CoCp(CO)2 adsorbed on bare Mo(110), coverage 0.89 per nm², intact
functional: rev-vdW-DF2
shortest bond length between an C atom of the adsorbate and an Mo atom of the surface: 2.10 Å